compound & space group & case & functional & result \\
\hline
LiHg₂InTe₄ & I-42m & face: (0 0 1) & r2SCAN+rVV10 & contribution of {001} to the surface area of the equilibrium crystal shape (ECS) 29 % \\
orthorhombic perovskite CaOsO₃ & - & (110) face & r2SCAN meta-GGA & γ_surf 1.35 J/m^2 \\
PKU-5 (Al4B6O15) & - & - & HSE06 hybrid DFT & theoretical E_g (direct) 7.62 eV \\
CoScCrO₄ & P4₁22 & - & r2SCAN meta-GGA & E_form -2.57 eV/atom \\